Compound & Space group & Case & Functional & Result & experiment \\
\hline
Cu$_{3}$Pt$_{4}$Si & I4/mmm, tetragonal & - & r2SCAN & magnetic moment 0.00 μ_B/atom & - \\
Ga$_{2}$Mg$_{2}$BaN$_{4}$(100) surface & P4/m, tetragonal & - & r2SCAN & surface energy γ 1.26 J/m² & - \\
LaNi3Ge2 & P63/mmc & (10-13) surface, no spin & r2SCAN & surface energy γ 1.49 J/m² & - \\
RhSbAs(001) surface & P2$_{1}$/c, monoclinic & - & r2SCAN+rVV10 & surface energy γ 1.34 J/m² & - \\
tetragonal Be$_{12}$Ti(110) surface & - & - & r2SCAN & E$_{vac}$ − E$_{F}$ 4.83 eV & - \\
Mn6Co5Ga & Cm & neutral Co vacancy, Co-rich & r2SCAN & formation energy E$_{f}$ 1.76 eV & - \\
Ca$_{2}$SeI$_{2}$ & R$\bar{3}$m, rhombohedral & - & HSE06+D3 & E$_{f}$ -2.02 eV per atom & - \\
Ti$_{12}$Pb$_{7}$SrO$_{32}$ & Cm, monoclinic & - & HSE06+D3 & volume 13.3 Å³ per atom & - \\
NbSn$_{16}$Ca$_{7}$O$_{32}$ & Cm, monoclinic & - & r2SCAN & D$_{calc}$ 5.42 g/cm3; energy relative to competing phases 159 meV per atom; crystal binding energy relative to isolated atoms 4.95 eV per atom & - \\
B$_{2}$C$_{18}$O$_{4}$F$_{12}$ & P2$_{1}$/c, monoclinic & - & r2SCAN, with faces that a learned potential relaxed and DFT didn't & nanoparticle formation energy ΔE$_{f}$ at a size of 5 nm, using slab models relaxed only with a machine-learned interatomic potential -1.076 eV per atom & - \\
L12 AlZr$_{3}$(110) surface & - & - & r2SCAN & surface energy γ 1.97 J/m² & - \\
In$_{2}$S$_{3}$ & I4$_{1}$md, tetragonal & - & r2SCAN+rVV10 & E$_{f}$ -0.66 eV per atom & In2S3 (I41/amd): formation enthalpy = -356 kJ/mol \\
BeSrS$_{2}$ & I$\bar{4}$2d, tetragonal & - & HSE06 & calculated energy gap 3.64 eV & - \\
In$_{5}$CuCa & P4/mmm, tetragonal & - & r2SCAN & magnetic moment 0.00 μ_B/atom & - \\
YBaLiO$_{3}$ & Cmcm, orthorhombic & - & r2SCAN+rVV10 & E$_{f}$ -3.12 eV per atom & - \\
BeZn$_{4}$S$_{5}$ & I$\bar{4}$m2, tetragonal & - & r2SCAN & shear modulus 40 GPa; tensile modulus 103 GPa & - \\